Compound	Symmetry	Functional	Result
Sr5Te4Se	C2/m	DFT (PBEsol)	transverse elastic wave velocity in the polycrystal 2.164 km s⁻¹; Θ_D (elastic) 219.1 K
TiVRu2	P4/mmm	DFT (PBEsol)	transverse elastic wave velocity in the polycrystal 3.417 km s⁻¹; Θ_D (elastic) 477.1 K; electronic density of states near the Fermi level (within about 0.4 eV) 1.163 states/eV per atom
Ir2Ru	Immm	DFT (r2SCAN)	transverse elastic wave velocity in the polycrystal 3.583 km s⁻¹; Θ_D (elastic) 489.6 K
Al4PAs2Sb	P-42m	GAM	transverse elastic wave velocity in the polycrystal 3.423 km s⁻¹; Θ_D (elastic) 388.0 K
FrPdH	Cmcm	hybrid DFT (HSE06)	transverse elastic wave velocity in the polycrystal 0.897 km s⁻¹; Θ_D (elastic) 98.39 K
Cd2Sc3InO8	R-3m	MACE-MPA-0+D3(BJ) (machine-learned potential)	transverse elastic wave velocity in the polycrystal 3.009 km s⁻¹; Θ_D (elastic) 424.2 K
TiGa3N4	Pm-3m	PET-OMAD-S (machine-learned potential)	transverse elastic wave velocity in the polycrystal 4.673 km s⁻¹; Θ_D (elastic) 728.5 K
HfTi2PtS8	C2/m	DFT (r2SCAN)	transverse elastic wave velocity in the polycrystal 2.474 km s⁻¹; Θ_D (elastic) 298.5 K
HgZn4Se4Te	Imm2	DFT (PBEsol)	transverse elastic wave velocity in the polycrystal 1.981 km s⁻¹; Θ_D (elastic) 227.0 K
Cd4SeO3	P-43m	vdW-DF-cx	transverse elastic wave velocity in the polycrystal 1.240 km s⁻¹; Θ_D (elastic) 158.8 K
Cd7S4Te2Se	Imm2	PET-MAD-S 1.6 (machine-learned potential)	transverse elastic wave velocity in the polycrystal 1.656 km s⁻¹; Θ_D (elastic) 182.2 K
Ru7Al2	P-3m1	DFT (PBEsol)	transverse elastic wave velocity in the polycrystal 2.865 km s⁻¹; Θ_D (elastic) 402.4 K
RbHgBiBr3Cl3	P1	MACE-MPA-0 (machine-learned potential)	transverse elastic wave velocity in the polycrystal 0.937 km s⁻¹; Θ_D (elastic) 91.20 K
Ba3SrPt2I2	Pm	PET-MAD-S 1.6 (machine-learned potential)	transverse elastic wave velocity in the polycrystal 1.361 km s⁻¹; Θ_D (elastic) 137.7 K
AgHg2GaSeS3	Cm	DFT (PBEsol)	transverse elastic wave velocity in the polycrystal 1.639 km s⁻¹; Θ_D (elastic) 191.0 K
La3YAg4Te8	P1	MACE-MPA-0+D3(BJ) (machine-learned potential)	transverse elastic wave velocity in the polycrystal 1.728 km s⁻¹; Θ_D (elastic) 183.4 K
TaNb2Mo2Rh	I4mm	PET-MAD-S 1.6 (machine-learned potential)	transverse elastic wave velocity in the polycrystal 2.663 km s⁻¹; Θ_D (elastic) 348.5 K
Ti3Mn	Immm	DFT (PBEsol)	transverse elastic wave velocity in the polycrystal 3.464 km s⁻¹; Θ_D (elastic) 470.4 K
Sc3CoAu2	P4/mmm	DFT (r2SCAN)	transverse elastic wave velocity in the polycrystal 2.242 km s⁻¹; Θ_D (elastic) 284.6 K
Cs2KLa3Te6	C2/m	DFT (PBEsol)	transverse elastic wave velocity in the polycrystal 1.677 km s⁻¹; Θ_D (elastic) 161.8 K
Cs3TlIn2O6	C2/m	MACE-MPA-0+D3(BJ) (machine-learned potential)	transverse elastic wave velocity in the polycrystal 2.252 km s⁻¹; Θ_D (elastic) 287.4 K
Na2PbOTe	P4/mmm	vdW-DF2	transverse elastic wave velocity in the polycrystal 2.031 km s⁻¹; Θ_D (elastic) 232.7 K
B2AlInPAs3	Cm	SevenNet-0 (machine-learned potential)	transverse elastic wave velocity in the polycrystal 2.557 km s⁻¹; Θ_D (elastic) 319.8 K
RbMgAsBr5Cl	P1	PET-OMat-S (machine-learned potential)	transverse elastic wave velocity in the polycrystal 1.392 km s⁻¹; Θ_D (elastic) 140.9 K
InGa2Al2P5	I-4m2	DFT (r2SCAN)	transverse elastic wave velocity in the polycrystal 3.710 km s⁻¹; Θ_D (elastic) 442.3 K
La2PdSn	P4/mmm	DFT (PBEsol)	transverse elastic wave velocity in the polycrystal 1.544 km s⁻¹; Θ_D (elastic) 174.7 K
Al3P2As	I-4m2	DFT (PBEsol)	transverse elastic wave velocity in the polycrystal 3.918 km s⁻¹; Θ_D (elastic) 468.9 K
In2AlP2As	P3m1	N12	transverse elastic wave velocity in the polycrystal 2.882 km s⁻¹; Θ_D (elastic) 331.1 K
Ba2SiSe5	Cm	DFT (PBEsol)	transverse elastic wave velocity in the polycrystal 1.419 km s⁻¹; Θ_D (elastic) 153.7 K
Li2PbGeSeS3	Cm	DFT (PBEsol)	transverse elastic wave velocity in the polycrystal 2.046 km s⁻¹; Θ_D (elastic) 246.6 K
MgZn5S2Se2Te2	C2	MACE-MPA-0 (machine-learned potential)	transverse elastic wave velocity in the polycrystal 2.142 km s⁻¹; Θ_D (elastic) 243.9 K
CaO3	Aea2	DFT (PBEsol)	transverse elastic wave velocity in the polycrystal 2.961 km s⁻¹; Θ_D (elastic) 433.2 K